First-principles data

Task: estimate the B3LYP-D4/C-PCM with no outer waters result for the aqueous species Al(C₂H₄NO₂)₂(H₂O)₂⁺ (octahedral, singlet, ligand bound by 2 amine N and 2 carboxyl O; ligand, in any protonation state: glycinate).
Answer: bond length from Al to the ligand's carboxyl O 1.850 Å, bond length from Al to the ligand's amine N 2.028 Å and bond length from Al to water 1.957 Å

Q: What does r²SCAN+rVV10 give for wurtzite GaN with Zn on 12.5% of the cation sites and Sn on 12.5% of the cation sites (stress-free, one quasi-random Ga36Zn6Sn6N48 cell) (remark: this method missed its lab check)?
A: The optical permittivity perpendicular to c is 6.01 and the optical permittivity along c is 6.26.

Task: estimate the RPBE ΔSCF on r²SCAN+rVV10 geometries result for a C atom (bonded to 2 F and C, and to Cu of the surface; one of 2 alike) of intact adsorbed C2F4 on clean Cu(111) surface (surface concentration Γ = 1.14 nm⁻²) (remark: its lab check passed, but had no case like this).
Answer: core-level C 1s binding energy (from the Fermi level, calibrated to one measured line) 286.76 eV

Task: estimate the r²SCAN result for amorphous Sn-Zn oxide (Sn:Zn = 1:2) (remark: a learned potential made the glass; not checked against measurements).
Answer: share of Sn atoms with coordination number 4 2 %, share of Sn atoms with coordination number 5 23 % and share of Sn atoms with coordination number 6 74 %

Q: What does r²SCAN + transition-state theory with a kT/h prefactor give for a Si dangling bond (backed by two Si and one O) near the interface of HfO2/SiO2 on Si(001) (model 2) (0.5 Å into the Si from interface 1, the upper (001) face of Si against SiO2, total charge +1, reaction: Si-H + H on an anion → bare Si + H2) (remark: one path at one site in one model; the reactants have a lower arrangement; the same calculation in HSE06 missed its lab check)?
A: The log10 of the zero-point-corrected forward rate per second (at 125 °C) is 5.6 and the log10 of the zero-point-corrected forward rate per second (at 400 °C) is 8.8.

Q: What does HSE06 on r²SCAN geometries give for an O atom (bonded to 1 Ga and 2 Zn; 3.97 Å from the defect) at interstitial H (charge +1; as a hydroxyl; nearest metals Ga at 2.4 Å, Zn at 2.6 Å, Ga at 3.2 Å, In at 3.2 Å and Ga at 3.4 Å) in amorphous InGaZnO4 of low density (4.75 g/cm³) (remark: such values missed their lab check; a learned potential made the glass; includes a lasting rearrangement of the glass)?
A: The quadrupole coupling C_Q of ¹⁷O is 4.86 MHz.

Q: What does transition-state theory on RPBE//r²SCAN+rVV10 give for the reaction Cl* + H* → HCl(g) (recombinative desorption) at two top atoms that surface each other across a trough (Si-Cl and Si-H) on otherwise H-terminated Si(110) (slab model with a 1.25 nm² lateral cell) (remark: r2SCAN+rVV10 missed its lab check on barriers; the products lie above the transition state)?
A: The log10 of the rate constant of crossing the barrier in s⁻¹ (400 °C) is -5.6, the log10 of the rate constant of crossing the barrier in s⁻¹ (600 °C) is -1.1, the log10 of the rate constant of crossing the barrier in s⁻¹ (800 °C) is 1.8 and the log10 of the rate constant of crossing the barrier in s⁻¹ (1000 °C) is 3.7.

Task: estimate the r²SCAN+rVV10 result for ZrO₂ in the tetragonal P42/nmc structure with Fe replacing 12.5% of the cations, charge-balanced by vacancies on 3.12% of the O sites (zero stress, one Zr₂₈Fe₄O₆₂ special quasirandom structure (SQS)) (remark: the tetragonal cell is distorted, and is tetragonal only on average).
Answer: volume per cation site 33.31 Å³ and net spin moment of the cell (from a start with parallel spins) 20 μB